formula & space group & case & method & remark & result & lab value \\
\hline
CdTeMoO6 & P-42_1m & +3% uniaxial strain along [110], other dimensions held & PBE0 & - & calculated lowest direct band-gap energy E_dir 5.205 eV & unstrained CdTeMoO6 (tetragonal, P-421m): band gap 3.59 eV \\
Cu7Cd & Fm-3m & +1.5% uniaxial strain along [001] & GFN1-xTB (tight binding) & - & average volume per atom 14.5 Å³ per atom & - \\
Fe13Ge3 & Pm-3m & -0.75% uniaxial strain along [110] & HSE06 & - & density of states within about 0.4 eV of the Fermi energy 0.330 states/eV per atom; spin polarization near the Fermi level -29.51 %; highest spin moment of any atom 3.101 μ_B & - \\
CaPbTeO6 & P312 & - & r2SCAN+D3(BJ) & - & conduction-band effective mass 0.42 m0 & - \\
CaSeO3 & P21/c & +1.5% biaxial strain in the (010) plane, other dimensions held & r2SCANh & - & calculated band gap 5.54 eV & - \\
V5RuGe2 & P-4m2 & - & PBEsol & without LO-TO splitting & highest optical phonon frequency at Γ 319 cm⁻¹ & - \\
Nb2WHfO8 & Cmmm & on the lattice of Nb2WTiO8 & HSE06 & doubtful & calculated lowest direct band-gap energy E_dir 0.593 eV & - \\
MoPd7Pt & Imm2 & - & PET-OMat-S (machine-learned potential) & - & lowest zone-center optical phonon frequency (negative if imaginary) 106.6 cm⁻¹ & - \\
Mg3Be2Se2Te3 & Imm2 & - & HSE06 & - & calculated lowest direct band-gap energy E_dir 2.902 eV & - \\
Hf3AuN & Pm-3m & -2% biaxial strain in the (110) plane & rVV10 & - & density of states within about 0.2 eV of the Fermi energy 0.593 states/eV per atom; E_strain 12.95 meV atom⁻¹; direction-averaged in-plane stress σip (positive for tension) -6.067 GPa & - \\
B2Al3N3P2 & R3m & - & r2SCAN & - & average volume per atom 11.4 Å³ per atom & - \\
Sc5FeAg4 & P4/mmm & - & PBEsol & without LO-TO splitting & highest optical phonon frequency at Γ 294 cm⁻¹ & - \\
NbPdAg & I4mm & on the lattice of ZrPdAg & r2SCAN & - & nearest-neighbor distance averaged over all atoms 2.847 Å; mean distance between the niobium site and the 10 closest atoms 2.889 Å & - \\
Li2CdPbO4 & P2/m & - & MACE-MPA-0 (machine-learned potential) & - & average volume per atom 12.1 Å³ per atom & - \\
Y5HfN6 & C2/m & at 5 GPa & r2SCAN & - & lattice parameter a 5.856 Å; b-axis lattice constant 10.14 Å; c-axis lattice parameter 5.851 Å; density ρ 7.171 g cm⁻³; nearest-neighbor distance averaged over all atoms 2.327 Å; shortest N nearest-neighbour distance 2.282 Å & - \\
PtFeNi4 & Pmmm & - & MACE-MPA-0 (machine-learned potential) & - & compression modulus 208 GPa & - \\
Ba2Sr2TiGeS8 & Pm & - & r2SCAN & - & calculated lowest direct band-gap energy E_dir 2.540 eV & - \\
Ru3Cu2Co2 & C2/m & - & r2SCAN & - & calculated band gap 0.00 eV & - \\
TiNbMoCo & Imm2 & - & PET-OMat-S (machine-learned potential) & - & average volume per atom 15.3 Å³ per atom & - \\
Fe2IrRh3Pt3 & Cm & +0.5% biaxial strain in the (010) plane & HSE06 & not the ground state & calculated band gap 0.00 eV & - \\
Cs3NaTe4 & Immm & - & vdW-DF-cx & doubtful: it includes the strain energy of another functional's geometry & enthalpy of formation -0.93 eV per atom & - \\
C2H6IN & Pbca & - & HSE06+D3 & - & average volume per atom 12.7 Å³ per atom & - \\
BaAs2H8 & C2/m & - & PET-MAD-S 1.6+D3(BJ) (machine-learned potential) & doubtful: it relaxed to a cell whose proportions differ from the given one's by over 8% & enthalpy of formation 0.04 eV per atom & - \\
LaCu6As2 & P4/mmm & on the lattice of SrCu6As2 & r2SCAN & - & density of states within about 0.2 eV of the Fermi energy 0.329 states/eV per atom & - \\